Simulation summary

| Compound | Symmetry | Case | Theory | Remark | Result |
|---|---|---|---|---|---|
| NaBaBO3 | C2/m | at 300 K | r2SCAN meta-GGA | - | 4ph percentage of the scattering rate of heat-carrying modes 11; tunnelling contribution as a percentage of thermal conductivity 15 |
| triclinic Sc4MnZn | P-1, no. 2 | - | r2SCAN meta-GGA | - | net magnetic moment μ 0.0 μB per atom |
| monoclinic CaV2O6 | C2/m, no. 12 | Mo_V center, in the growth that favours it most | r2SCAN with HSE06 band edges | further charges may be stable | formation energy ΔEf with the Fermi level at the center of the bandgap 0.00 eV |
| orthorhombic AgCrSnSe4 | Imma, no. 74 | - | r2SCAN + spin-orbit coupling | - | chromium orbital moment m_orb for S ∥ c -0.003 Bohr magnetons; Cr orbital moment for magnetization along the a axis -0.013 Bohr magnetons |
| tetragonal La4Mg3Fe | P4/mmm, no. 123 | - | r2SCAN meta-GGA | - | Drude plasma energy ħΩ_p 2.52 eV; RMS Fermi velocity 3.00 ×10⁵ m/s; λ × ρ0 26.0 ×10⁻¹⁶ Ω m²; lowest Drude plasma frequency 1.96 eV; ωp,max 2.76 eV; ρ0λ along the best axis 20.9 ×10⁻¹⁶ Ω m² |
| orthorhombic VAl | Cmmm, no. 65 | - | r2SCAN meta-GGA | - | energy above hull (E_hull) 40 meV atom⁻¹ |
| trigonal AlSnIrO6 | P-31c, no. 163 | - | r2SCAN meta-GGA | - | Ir-site Vzz 12.7 ×10²¹ V/m²; EFG asymmetry parameter η at the Ir site 0.00; modulus of the iridium nuclear quadrupole coupling e²Qq/h 251 MHz; highest ν_NQR(Ir) 125 MHz |
| monoclinic ordered SnSe0.2S0.8 | C2/m, no. 12 | p-type carriers | HSE06 + spin-orbit coupling | - | (PF/τ)_max (600 K) 42 ×10¹⁰ W/(m K² s); (PF/τ)_max (900 K) 80 ×10¹⁰ W/(m K² s) |